{"formula": "Ca-Rh-Sn compound CaRh2Sn", "sg": "#123", "xc": "r²SCAN", "zz component of the Sn electric-field-gradient tensor in its principal axis system [×10²¹ V/m²]": 8.96, "Sn-site field-gradient asymmetry parameter": 0.00}
{"formula": "Y-Pd-Ag compound YPd2Ag3", "sg": "#191", "xc": "r²SCAN", "zz component of the Ag electric-field-gradient tensor in its principal axis system [×10²¹ V/m²]": 9.56, "Ag-site field-gradient asymmetry parameter": 0.57}
{"formula": "TiAt2Br", "sg": "#38", "xc": "r2SCAN+rVV10", "zz component of the Ti electric-field-gradient tensor in its principal axis system [×10²¹ V/m²]": -7.38, "Ti-site field-gradient asymmetry parameter": 0.03, "magnitude of the Ti quadrupole coupling constant [MHz]": 44.1, "maximum titanium nuclear quadrupole resonance (NQR) frequency [MHz]": 9.44, "zz component of the Br electric-field-gradient tensor in its principal axis system [×10²¹ V/m²]": -11.2, "Br-site field-gradient asymmetry parameter": 0.78}
{"formula": "Rb2YNpSe4", "sg": "P2/m", "xc": "r2SCAN+rVV10", "zz component of the Y electric-field-gradient tensor in its principal axis system [×10²¹ V/m²]": 1.47, "Y-site field-gradient asymmetry parameter": 0.01}
{"formula": "iron nickel palladium nitride (Fe2NiPdN)", "sg": "#123", "xc": "r²SCAN", "zz component of the N electric-field-gradient tensor in its principal axis system [×10²¹ V/m²]": 0.66, "N-site field-gradient asymmetry parameter": 0.00, "magnitude of the N quadrupole coupling constant [MHz]": 0.326, "maximum nitrogen nuclear quadrupole resonance (NQR) frequency [MHz]": 0.244}
{"formula": "manganese palladium sulfide (MnPdS4)", "sg": "#74", "xc": "r²SCAN", "zz component of the Mn electric-field-gradient tensor in its principal axis system [×10²¹ V/m²]": -0.92, "Mn-site field-gradient asymmetry parameter": 0.80, "magnitude of the Mn quadrupole coupling constant [MHz]": 7.34, "maximum manganese nuclear quadrupole resonance (NQR) frequency [MHz]": 2.00}
{"formula": "TlSr4Sb3O", "sg": "#140", "xc": "r2SCAN+rVV10", "zz component of the Sr electric-field-gradient tensor in its principal axis system [×10²¹ V/m²]": -6.54, "Sr-site field-gradient asymmetry parameter": 0.44, "magnitude of the Sr quadrupole coupling constant [MHz]": 48.3, "maximum strontium nuclear quadrupole resonance (NQR) frequency [MHz]": 7.92, "zz component of the Tl electric-field-gradient tensor in its principal axis system [×10²¹ V/m²]": 22.5, "Tl-site field-gradient asymmetry parameter": 0.00}
{"formula": "thallium silver magnesium chloride (TlAgMgCl4)", "sg": "#11", "xc": "r2SCAN+rVV10", "zz component of the Tl electric-field-gradient tensor in its principal axis system [×10²¹ V/m²]": -5.51, "Tl-site field-gradient asymmetry parameter": 0.22, "zz component of the Ag electric-field-gradient tensor in its principal axis system [×10²¹ V/m²]": -6.14, "Ag-site field-gradient asymmetry parameter": 0.74, "zz component of the Mg electric-field-gradient tensor in its principal axis system [×10²¹ V/m²]": 0.88, "Mg-site field-gradient asymmetry parameter": 0.52}
{"formula": "Mo-Pd compound Mo2Pd3", "sg": "#139", "xc": "r²SCAN", "zz component of the Mo electric-field-gradient tensor in its principal axis system [×10²¹ V/m²]": 0.88, "Mo-site field-gradient asymmetry parameter": 0.00, "magnitude of the Mo quadrupole coupling constant [MHz]": 0.467, "maximum molybdenum nuclear quadrupole resonance (NQR) frequency [MHz]": 0.140}
{"formula": "CuAgLa2O2Se2", "sg": "#115", "xc": "r²SCAN", "zz component of the Cu electric-field-gradient tensor in its principal axis system [×10²¹ V/m²]": -0.43, "Cu-site field-gradient asymmetry parameter": 0.00, "magnitude of the Cu quadrupole coupling constant [MHz]": 2.31, "maximum copper nuclear quadrupole resonance (NQR) frequency [MHz]": 1.16, "zz component of the Se electric-field-gradient tensor in its principal axis system [×10²¹ V/m²]": 5.04, "Se-site field-gradient asymmetry parameter": 0.31}
{"formula": "Sr-La-Pt-Zn compound SrLaPt2Zn2", "sg": "#164", "xc": "r²SCAN", "zz component of the Sr electric-field-gradient tensor in its principal axis system [×10²¹ V/m²]": -4.27, "Sr-site field-gradient asymmetry parameter": 0.00, "magnitude of the Sr quadrupole coupling constant [MHz]": 31.5, "maximum strontium nuclear quadrupole resonance (NQR) frequency [MHz]": 5.25, "zz component of the La electric-field-gradient tensor in its principal axis system [×10²¹ V/m²]": -4.34, "La-site field-gradient asymmetry parameter": 0.00}
{"formula": "C22H18CuN10O14S4", "sg": "#2", "xc": "r2SCAN+rVV10", "zz component of the Cu electric-field-gradient tensor in its principal axis system [×10²¹ V/m²]": -8.80, "Cu-site field-gradient asymmetry parameter": 0.25, "magnitude of the Cu quadrupole coupling constant [MHz]": 46.8, "maximum copper nuclear quadrupole resonance (NQR) frequency [MHz]": 23.7}
{"formula": "Y8Ge3Se3S", "sg": "#166", "xc": "r2SCAN+rVV10", "zz component of the S electric-field-gradient tensor in its principal axis system [×10²¹ V/m²]": 0.97, "S-site field-gradient asymmetry parameter": 0.00, "magnitude of the S quadrupole coupling constant [MHz]": 1.64, "maximum sulfur nuclear quadrupole resonance (NQR) frequency [MHz]": 0.818}
{"formula": "NpPO4F2", "sg": "#59", "xc": "r2SCAN+rVV10", "zz component of the P electric-field-gradient tensor in its principal axis system [×10²¹ V/m²]": -2.17, "P-site field-gradient asymmetry parameter": 0.60, "zz component of the F electric-field-gradient tensor in its principal axis system [×10²¹ V/m²]": 4.82, "F-site field-gradient asymmetry parameter": 0.44}
{"formula": "BaYZn3GaO7", "sg": "P63mc", "xc": "r²SCAN", "zz component of the Ba electric-field-gradient tensor in its principal axis system [×10²¹ V/m²]": -2.31, "Ba-site field-gradient asymmetry parameter": 0.00, "magnitude of the Ba quadrupole coupling constant [MHz]": 13.2, "maximum barium nuclear quadrupole resonance (NQR) frequency [MHz]": 6.60, "zz component of the Y electric-field-gradient tensor in its principal axis system [×10²¹ V/m²]": 0.164, "Y-site field-gradient asymmetry parameter": 0.00}
{"formula": "Y-Cu-Bi compound Y5CuBi3", "sg": "#189", "xc": "r2SCAN+rVV10", "zz component of the Cu electric-field-gradient tensor in its principal axis system [×10²¹ V/m²]": -4.58, "Cu-site field-gradient asymmetry parameter": 0.00, "magnitude of the Cu quadrupole coupling constant [MHz]": 24.4, "maximum copper nuclear quadrupole resonance (NQR) frequency [MHz]": 12.2}
{"formula": "CaAl2GeO6", "sg": "R-3", "xc": "r²SCAN", "zz component of the O electric-field-gradient tensor in its principal axis system [×10²¹ V/m²]": 4.83, "O-site field-gradient asymmetry parameter": 0.57, "magnitude of the O quadrupole coupling constant [MHz]": 2.99, "maximum oxygen nuclear quadrupole resonance (NQR) frequency [MHz]": 0.849}
{"formula": "Ba-Mg-Pd compound BaMgPd", "sg": "#62", "xc": "r²SCAN", "zz component of the Ba electric-field-gradient tensor in its principal axis system [×10²¹ V/m²]": 4.45, "Ba-site field-gradient asymmetry parameter": 0.03, "magnitude of the Ba quadrupole coupling constant [MHz]": 25.4, "maximum barium nuclear quadrupole resonance (NQR) frequency [MHz]": 12.7, "zz component of the Mg electric-field-gradient tensor in its principal axis system [×10²¹ V/m²]": 0.73, "Mg-site field-gradient asymmetry parameter": 0.04}
{"formula": "Sr-Ni-Au compound Sr2NiAu", "sg": "#38", "xc": "r²SCAN", "zz component of the Ni electric-field-gradient tensor in its principal axis system [×10²¹ V/m²]": 1.79, "Ni-site field-gradient asymmetry parameter": 0.17, "magnitude of the Ni quadrupole coupling constant [MHz]": 7.00, "maximum nickel nuclear quadrupole resonance (NQR) frequency [MHz]": 3.52}
{"formula": "barium tin sulfide (BaSn3S6)", "sg": "#11", "xc": "r2SCAN+rVV10", "zz component of the Ba electric-field-gradient tensor in its principal axis system [×10²¹ V/m²]": 5.86, "Ba-site field-gradient asymmetry parameter": 0.25, "magnitude of the Ba quadrupole coupling constant [MHz]": 33.4, "maximum barium nuclear quadrupole resonance (NQR) frequency [MHz]": 16.9}
{"formula": "Zr2RhGa3", "sg": "Cm", "xc": "r²SCAN", "zz component of the Rh electric-field-gradient tensor in its principal axis system [×10²¹ V/m²]": 5.04, "Rh-site field-gradient asymmetry parameter": 0.76}
{"formula": "La-Cu-Zn compound La8Cu2Zn", "sg": "#12", "xc": "r²SCAN", "zz component of the Cu electric-field-gradient tensor in its principal axis system [×10²¹ V/m²]": 4.19, "Cu-site field-gradient asymmetry parameter": 0.68, "magnitude of the Cu quadrupole coupling constant [MHz]": 22.3, "maximum copper nuclear quadrupole resonance (NQR) frequency [MHz]": 12.0, "zz component of the Zn electric-field-gradient tensor in its principal axis system [×10²¹ V/m²]": -1.66, "Zn-site field-gradient asymmetry parameter": 0.14}
{"formula": "Rh-Pt-Sn compound Rh2PtSn", "sg": "#123", "xc": "r²SCAN", "zz component of the Rh electric-field-gradient tensor in its principal axis system [×10²¹ V/m²]": -4.14, "Rh-site field-gradient asymmetry parameter": 0.18, "zz component of the Sn electric-field-gradient tensor in its principal axis system [×10²¹ V/m²]": -2.84, "Sn-site field-gradient asymmetry parameter": 0.00}
{"formula": "Sc-Pt-Al compound Sc4Pt2Al", "sg": "#166", "xc": "r²SCAN", "zz component of the Al electric-field-gradient tensor in its principal axis system [×10²¹ V/m²]": -0.55, "Al-site field-gradient asymmetry parameter": 0.00, "magnitude of the Al quadrupole coupling constant [MHz]": 1.96, "maximum aluminum nuclear quadrupole resonance (NQR) frequency [MHz]": 0.589}
{"formula": "potassium cerium phosphide (K3CeP2)", "sg": "#72", "xc": "r2SCAN+rVV10", "zz component of the P electric-field-gradient tensor in its principal axis system [×10²¹ V/m²]": 2.94, "P-site field-gradient asymmetry parameter": 0.18}
{"formula": "Ca-La-Ni compound CaLa2Ni", "sg": "#63", "xc": "r²SCAN", "zz component of the Ca electric-field-gradient tensor in its principal axis system [×10²¹ V/m²]": -2.03, "Ca-site field-gradient asymmetry parameter": 0.64, "magnitude of the Ca quadrupole coupling constant [MHz]": 2.00, "maximum calcium nuclear quadrupole resonance (NQR) frequency [MHz]": 0.411, "zz component of the La electric-field-gradient tensor in its principal axis system [×10²¹ V/m²]": 2.47, "La-site field-gradient asymmetry parameter": 0.98}
{"formula": "ruthenium zirconium silicide (Ru2ZrSi)", "sg": "#63", "xc": "r²SCAN", "zz component of the Ru electric-field-gradient tensor in its principal axis system [×10²¹ V/m²]": -8.66, "Ru-site field-gradient asymmetry parameter": 0.78, "magnitude of the Ru quadrupole coupling constant [MHz]": 96.4, "maximum ruthenium nuclear quadrupole resonance (NQR) frequency [MHz]": 26.4, "zz component of the Zr electric-field-gradient tensor in its principal axis system [×10²¹ V/m²]": 2.36, "Zr-site field-gradient asymmetry parameter": 0.81}
{"formula": "Ba-Pd-Zn compound Ba2PdZn7", "sg": "#115", "xc": "r²SCAN", "zz component of the Ba electric-field-gradient tensor in its principal axis system [×10²¹ V/m²]": -2.79, "Ba-site field-gradient asymmetry parameter": 0.02, "magnitude of the Ba quadrupole coupling constant [MHz]": 15.9, "maximum barium nuclear quadrupole resonance (NQR) frequency [MHz]": 7.96, "zz component of the Pd electric-field-gradient tensor in its principal axis system [×10²¹ V/m²]": 4.71, "Pd-site field-gradient asymmetry parameter": 0.00}
{"formula": "Rb2Co(SO4)2·6H2O", "sg": "P21/c", "xc": "r2SCAN+U", "zz component of the Rb electric-field-gradient tensor in its principal axis system [×10²¹ V/m²]": 1.50, "Rb-site field-gradient asymmetry parameter": 0.77, "magnitude of the Rb quadrupole coupling constant [MHz]": 4.85, "maximum rubidium nuclear quadrupole resonance (NQR) frequency [MHz]": 2.66, "zz component of the Co electric-field-gradient tensor in its principal axis system [×10²¹ V/m²]": 10.7, "Co-site field-gradient asymmetry parameter": 0.16}
{"formula": "InBa2SbO", "sg": "#11", "xc": "r2SCAN+rVV10", "zz component of the In electric-field-gradient tensor in its principal axis system [×10²¹ V/m²]": -10.8, "In-site field-gradient asymmetry parameter": 0.28, "magnitude of the In quadrupole coupling constant [MHz]": 202, "maximum indium nuclear quadrupole resonance (NQR) frequency [MHz]": 33.4, "zz component of the Sb electric-field-gradient tensor in its principal axis system [×10²¹ V/m²]": -15.8, "Sb-site field-gradient asymmetry parameter": 0.08}
{"formula": "ZrSn2Se4", "sg": "Pbam", "xc": "r2SCAN+rVV10", "zz component of the Zr electric-field-gradient tensor in its principal axis system [×10²¹ V/m²]": -1.14, "Zr-site field-gradient asymmetry parameter": 0.53, "magnitude of the Zr quadrupole coupling constant [MHz]": 4.84, "maximum zirconium nuclear quadrupole resonance (NQR) frequency [MHz]": 1.38, "zz component of the Sn electric-field-gradient tensor in its principal axis system [×10²¹ V/m²]": -8.51, "Sn-site field-gradient asymmetry parameter": 0.32}
{"formula": "MnHf3Se8", "sg": "R-3m", "xc": "r2SCAN+rVV10", "zz component of the Mn electric-field-gradient tensor in its principal axis system [×10²¹ V/m²]": -1.52, "Mn-site field-gradient asymmetry parameter": 0.00, "magnitude of the Mn quadrupole coupling constant [MHz]": 12.1, "maximum manganese nuclear quadrupole resonance (NQR) frequency [MHz]": 3.63, "zz component of the Hf electric-field-gradient tensor in its principal axis system [×10²¹ V/m²]": -5.19, "Hf-site field-gradient asymmetry parameter": 0.71}